Calculated properties

At the r²SCAN+rVV10 level, HoH2Br (R-3m) shows an energy separation between the two highest valence bands of 1.69 eV.
At the r²SCAN+rVV10 level, Cs2AgVS4 (Fddd) shows an energy separation between the two highest valence bands of 0.00 eV.